Calculated properties

According to binary-encounter-Bethe (BEB) theory on G0W0 levels//ωB97X-D3(BJ), gaseous ZnEt(nPr) (name: ethyl(propyl)zinc) (remark: not checked against measurements) has an electron energy at the ionization cross section maximum of 76 eV.
According to r2SCAN, the Mg(Ga)–Hᵢ pair in GaP (charge 0, Cs symmetry, local vibrational mode: the 4th highest of 6, mainly a stretch of P-Mg) (remark: the cell may be too small) has a kinetic energy distribution (KED) fraction for the Mg atom in the defect of 0.44, a kinetic energy distribution (KED) fraction for one phosphorus atom 2.42 Å from the defect's magnesium of 0.27, a greater of the fractional contributions to the mode kinetic energy from the 2 P neighbours 2.39 Å away from the Mg of the defect of 0.12, a squared amplitude of the normalised mass-weighted eigenvector on a P atom 2.39 Å from the defect Mg, smaller of 2 such values of 0.11 and a vibration angle of the defect's Mg atom from a ⟨111⟩ direction of 24 deg.
At the HSE06-D3(BJ) on r2SCAN+rVV10 geometries level, a bilayer of ZrSSe (Se-Zr-S from the bottom) on HfSe2 midway between AbC AbC and AbC BcA stacking (sites lettered from the bottom, anions in capitals, strained to a common lattice) (remark: not checked against measurements; sensitive to the layer spacing, which this method didn't relax) shows a stacking energy relative to AbC AbC of 43.88 meV per unit cell.
At the PBEsol level, the band of the O-H stretch of OH bonded to Si (one mode per cell) at the reacting site after the step O-H* + O-MoO2Cl* → (O)2MoO2* + HCl (earlier: MoO2Cl2 binds at O-H and loses Cl as HCl) on Si(100)-(2×1), with one OH and one H on each dimer, and every OH on the same side of the row (1.2 nm² cell) (remark: the product may have lower forms) shows a harmonic vibrational frequency of 3695 cm-1.
At the r2SCAN+rVV10 level, the band of the antisymmetric C-H stretch of CH2 bonded to two C (mixed with the antisymmetric C-H stretch of CH3 bonded to C; antisymmetric C-H stretch of CH2 bonded to C and Si; one mode per cell) at the reacting site after the step O-H* + Si(nPr)(OMe)3 → O-Si(nPr)(OMe)2* + MeOH on OH-terminated α-cristobalite SiO₂(101) with 4.9 single Si-OH groups per nm² (1.6 nm² per periodic cell) (remark: not checked against measurements; the product may have lower forms) shows an absolute IR intensity A per cell (E-field perpendicular to the surface) of 2.2 km/mol.
According to PBEsol ΔSCF on r2SCAN+rVV10 geometries, an O atom (bonded to C and Hf; accepting an H bond from O; one of 2 alike) of intact adsorbed Hf(OMe)4 on hydroxylated monoclinic ZrO2(-111), with 4.5 bridging OH per nm² (coverage 0.75 per nm²) (remark: its lab check passed, but had no case like this; a bond of the surface opens) has an O 1s binding energy (referenced to the vacuum level of the adsorbate-free surface, calibrated to one measured line) of 535.82 eV and an EB(O 1s) − EB(substrate O 1s) of 0.99 eV.
According to r2SCAN, a Hf atom (bonded to 6 O at 2.10 to 2.29 Å and 1 N at 2.20 Å; bonded to the added N; 2.9 Å into the monoclinic HfO2(010) from the electrode's outer plane) at N on O's site (1.4 Å outside the electrode's outer plane) in a stack of monoclinic HfO2(010) between Mo(110) electrodes (remark: one small model of the interface) has a Hf Bader charge (ground state) of 2.62 e and an electron accumulation on the atom upon its core ionization, counted over bands within approx. 1 eV of the Fermi level of 0.38.
At the optB88-vdW//rev-vdW-DF2 level, the Si₃H₈* + Br* → SiH₃SiH₂SiH₂* + HBr* step on Si-terminated NbSi₂(10-12) bearing a Br precoverage of 6.5 atoms per nm² (slab cell with a surface area of 1.53 nm²) (remark: the same calculation in rev-vdW-DF2 missed its lab check on clean surfaces' barriers; the surface itself rearranges; the layer rearranges into a higher form than its reference, and a lower one may exist; only an estimate, as no saddle converged; it binds differently on the clean surface; the clean surface's value is doubtful) shows a ΔEa,app (covered − clean), with gas-phase reference states of 2.01 eV.